First-principles data

InAl5As3Sb3 [P3m1, #156] / PET-OMAD-S (machine-learned potential) / elastic constant C44 25.69 GPa / isotropic Poisson ratio (VRH) 0.274 / estimated Vickers hardness (empirical correlation) 4.394 GPa / polycrystalline P-wave velocity 4.648 km s⁻¹ / aggregate shear-wave velocity V_S 2.593 km s⁻¹ / Debye temperature (elastic) 287.0 K
Cs2ZnCl5 [P4/mmm, #123] / SevenNet-l3i5 (machine-learned potential) / elastic constant C44 5.29 GPa / frequency of the highest optical mode at Γ in the computed cell 188.0 cm-1 / isotropic Poisson ratio (VRH) 0.319 / polycrystalline P-wave velocity 2.228 km s⁻¹ / aggregate shear-wave velocity V_S 1.148 km s⁻¹ / Debye temperature (elastic) 116.6 K
CaLaPTe [R3m, #160] / PET-OMAD-S (machine-learned potential) / elastic constant C44 37.32 GPa / isotropic Poisson ratio (VRH) 0.285 / polycrystalline P-wave velocity 4.435 km s⁻¹ / aggregate shear-wave velocity V_S 2.433 km s⁻¹ / Debye temperature (elastic) 262.9 K
ordered In0.5Al0.5Ag3 [P4/mmm, #123] / PET-MAD-S 1.6 (machine-learned potential) / elastic constant C44 36.47 GPa / isotropic Poisson ratio (VRH) 0.391 / polycrystalline P-wave velocity 3.353 km s⁻¹ / aggregate shear-wave velocity V_S 1.417 km s⁻¹ / Debye temperature (elastic) 183.3 K
Ir2ZnAl [P4/mmm, #123] / SevenNet-0 (machine-learned potential) / elastic constant C44 54.14 GPa / isotropic Poisson ratio (VRH) 0.431 / polycrystalline P-wave velocity 4.507 km s⁻¹ / aggregate shear-wave velocity V_S 1.566 km s⁻¹ / Debye temperature (elastic) 219.2 K
Li2AlF6 [P-3m1] / SevenNet-l3i5 (machine-learned potential) / elastic constant C44 1.12 GPa / isotropic Poisson ratio (VRH) 0.377
Ag9Li [P4/mmm] / PET-OMat-S (machine-learned potential) / elastic constant C44 35.68 GPa / isotropic Poisson ratio (VRH) 0.368 / polycrystalline P-wave velocity 3.261 km s⁻¹ / aggregate shear-wave velocity V_S 1.490 km s⁻¹ / Debye temperature (elastic) 192.7 K
Bi4As2Se3 [P-3m1, #164] / SevenNet-l3i5+D3(BJ) (machine-learned potential) / elastic constant C44 31.78 GPa / isotropic Poisson ratio (VRH) 0.314
SrMgAuAg [R3m, #160] / MACE-MPA-0 (machine-learned potential) / elastic constant C44 16.89 GPa / isotropic Poisson ratio (VRH) 0.271 / polycrystalline P-wave velocity 3.050 km s⁻¹ / aggregate shear-wave velocity V_S 1.709 km s⁻¹ / Debye temperature (elastic) 190.8 K
TiPdRhGa [I-4m2, #119] / PET-OMAD-S (machine-learned potential) / elastic constant C44 79.79 GPa / isotropic Poisson ratio (VRH) 0.337
TaV2Ga [P4/mmm, #123] / PET-OMAD-S (machine-learned potential) / elastic constant C44 69.74 GPa / isotropic Poisson ratio (VRH) 0.324 / polycrystalline P-wave velocity 4.974 km s⁻¹ / aggregate shear-wave velocity V_S 2.537 km s⁻¹ / Debye temperature (elastic) 347.0 K
RbKTe [P4/nmm] / SevenNet-0 (machine-learned potential) / elastic constant C44 7.31 GPa / isotropic Poisson ratio (VRH) 0.281 / polycrystalline P-wave velocity 2.556 km s⁻¹ / aggregate shear-wave velocity V_S 1.411 km s⁻¹ / Debye temperature (elastic) 130.8 K
Ba4Sn3O10 [I4/mmm] / rigid-ion Morse (force field) / elastic constant C44 48.55 GPa / isotropic Poisson ratio (VRH) 0.281 / polycrystalline P-wave velocity 5.532 km s⁻¹ / aggregate shear-wave velocity V_S 3.053 km s⁻¹ / Debye temperature (elastic) 410.6 K
ordered Ga0.625Al0.375P [P3m1, #156] / GFN1-xTB (tight binding) / elastic constant C44 30.07 GPa / isotropic Poisson ratio (VRH) 0.270 / estimated Vickers hardness (empirical correlation) 5.642 GPa / polycrystalline P-wave velocity 6.107 km s⁻¹ / aggregate shear-wave velocity V_S 3.426 km s⁻¹ / Debye temperature (elastic) 404.6 K
trimanganese silicide [Pm-3n, #223] / PBEsol / elastic constant C44 102.8 GPa / largest local magnetic moment (spin contribution) 0.540 μB / isotropic Poisson ratio (VRH) 0.314 / polycrystalline P-wave velocity 7.488 km s⁻¹ / aggregate shear-wave velocity V_S 3.901 km s⁻¹ / Debye temperature (elastic) 591.4 K; vs measured: Mn3Si (D0_3, Fm-3m): ordered moment = 0.19 μB (for Mn, 4.2 K, B/D sites)
ZnIn2SnN4 [I-4, #82] / PET-OMAD-S+D3(BJ) (machine-learned potential) / elastic constant C44 81.68 GPa / isotropic Poisson ratio (VRH) 0.328 / polycrystalline P-wave velocity 5.619 km s⁻¹ / aggregate shear-wave velocity V_S 2.844 km s⁻¹ / Debye temperature (elastic) 392.2 K